Calculated properties

- CuIr3In8 (Pm-3m): PBEsol N(E) within ~0.4 eV of E$_F$ 0.460 states/eV per atom, Γ-point frequency of the computational cell's topmost phonon branch 175.3 1/cm, mixing energy relative to IrIn$_2$ and CuIn$_2$ in the Fm$\bar{3}$m structure -2.026 meV per atom
- BaYIn2 (P4/mmm): HSE06 N(E) within ~0.4 eV of E$_F$ 0.533 states/eV per atom
- molybdenum diarsenide (MoAs$_2$) (C2/m, No. 12), Al atom occupying a Mo lattice site (Al$_{Mo}$), sublattice concentration 1/12: HSE06 N(E) within ~0.4 eV of E$_F$ 0.252 states/eV per atom
- HfZr$_4$Se$_7$Te$_3$ (P3m1, No. 156), neutral vacant Se site (Va$_{Se}$) (site 2 of 7), supercell size: 45 atoms: HSE06+D3(BJ) N(E) within ~0.4 eV of E$_F$ 0.256 states/eV per atom
- CuMnTe$_2$ (P$\bar{4}$m2, No. 115): optPBE-vdW N(E) within ~0.4 eV of E$_F$ 0.447 states/eV per atom, spin polarisation in the vicinity of the Fermi level 73.20 %, largest atomic spin magnetic moment 3.911 μ_B
- TaW$_3$S$_3$Se$_5$ (Pm, No. 6), neutral vacant S site (Va$_{S}$) (site 1 of 3), supercell size: 24 atoms: r²SCAN+rVV10 N(E) within ~0.4 eV of E$_F$ 0.180 states/eV per atom
- ZrNbSi$_4$ (F222, No. 22): revTPSS N(E) within ~0.4 eV of E$_F$ 0.254 states/eV per atom
- molybdenum triselenide (MoSe$_3$) (Cmcm, No. 63): rSCAN N(E) within ~0.4 eV of E$_F$ 0.531 states/eV per atom
- Co$_3$ZnGa$_2$ (P4/mmm, No. 123), Fe atom occupying a Co lattice site (Fe$_{Co}$) (next to 8 Ga), sublattice concentration 1/12: SOGGA N(E) within ~0.4 eV of E$_F$ 0.765 states/eV per atom
- TaMo$_3$Se$_8$ (Pm, No. 6), Bi atom occupying a Mo lattice site (Bi$_{Mo}$) (site 3 of 3), sublattice concentration 1/6: HSEsol N(E) within ~0.4 eV of E$_F$ 0.247 states/eV per atom
- Hf$_3$CuZn$_8$ (Cm, No. 8), neutral vacant Zn site (Va$_{Zn}$) (site 2 of 4), supercell size: 36 atoms: PBEsol N(E) within ~0.4 eV of E$_F$ 0.647 states/eV per atom
- HfZr$_2$Co$_3$ (P$\bar{3}$m1, No. 164), vanadium atom occupying a Zr lattice site (site 1 of 3), sublattice concentration 1/12: r2SCAN N(E) within ~0.4 eV of E$_F$ 0.500 states/eV per atom, spin polarisation in the vicinity of the Fermi level 58.75 %, cell spin magnetic moment 18.88 μ_B, largest atomic spin magnetic moment 1.830 μ_B
- Y$_2$Co$_2$Zn (P4/mbm, No. 127), Ga atom occupying a Zn lattice site (Ga$_{Zn}$), sublattice concentration 1/6: r2SCAN N(E) within ~0.4 eV of E$_F$ 0.801 states/eV per atom, spin polarisation in the vicinity of the Fermi level -32.68 %, cell spin magnetic moment 12.45 μ_B, largest atomic spin magnetic moment 1.509 μ_B
- YRh2As2 (P4/nmm): PBEsol N(E) within ~0.4 eV of E$_F$ 0.529 states/eV per atom
- CuMn$_2$Sn$_2$ (P2/c, No. 13), Sb atom occupying a Sn lattice site (Sb$_{Sn}$) (6-fold site), sublattice concentration 1/12: r²SCAN+rVV10 N(E) within ~0.4 eV of E$_F$ 0.521 states/eV per atom, spin polarisation in the vicinity of the Fermi level -27.24 %, cell spin magnetic moment 38.79 μ_B, largest atomic spin magnetic moment 3.605 μ_B
- CoCuAl4 (P3m1), Ga substituting for Al (next to 9 Al and 3 Cu), 1 in 16: HISS N(E) within ~0.4 eV of E$_F$ 0.293 states/eV per atom, spin polarisation in the vicinity of the Fermi level -8.36 %, cell spin magnetic moment 7.632 μ_B, largest atomic spin magnetic moment 1.910 μ_B
- AgCuIn$_4$ (Fmmm, No. 69), Pt atom occupying a Cu lattice site (Pt$_{Cu}$), sublattice concentration 1/4: HSE06 (remark: doubtful: the average over energy may be far from the value at the Fermi level itself, and can even change the other way) N(E) within ~0.4 eV of E$_F$ 0.321 states/eV per atom
- VPt$_3$ (P2$_1$/m, No. 11): r²SCAN+rVV10 N(E) within ~0.4 eV of E$_F$ 0.816 states/eV per atom
- molybdenum diphosphide (MoP$_2$) (Cmc2$_1$, No. 36): r2SCAN N(E) within ~0.4 eV of E$_F$ 0.161 states/eV per atom
- Mg$_5$Al$_9$ (R$\bar{3}$m, No. 166), neutral Al antisite on the Mg site (Al$_{Mg}$) (16-fold site), supercell size: 56 atoms: HSE06 N(E) within ~0.4 eV of E$_F$ 0.358 states/eV per atom
- ScIrAu$_2$ (P4/mmm, No. 123), neutral vacant Sc site (Va$_{Sc}$), supercell size: 32 atoms: PBEsol N(E) within ~0.4 eV of E$_F$ 0.352 states/eV per atom
- Pd$_2$Ag$_5$ (P$\bar{1}$, No. 2), neutral vacant Ag site (Va$_{Ag}$) (next to 6 Ag and 6 Pd), supercell size: 28 atoms: PBEsol N(E) within ~0.4 eV of E$_F$ 0.314 states/eV per atom
- Sc$_2$Fe$_3$Ir (P6$_3$/mmc, No. 194), Cr atom occupying a Fe lattice site (Cr$_{Fe}$), sublattice concentration 1/18: HSE06 (remark: doubtful: the run may have ended in a false, metastable or unconverged electronic or spin state) N(E) within ~0.4 eV of E$_F$ 0.426 states/eV per atom, spin polarisation in the vicinity of the Fermi level 0.47 %, cell spin magnetic moment 1.013 μ_B, largest atomic spin magnetic moment 3.563 μ_B
- Ba2Ag4BiAs3 (P-4m2): PBEsol (remark: doubtful) N(E) within ~0.4 eV of E$_F$ 0.274 states/eV per atom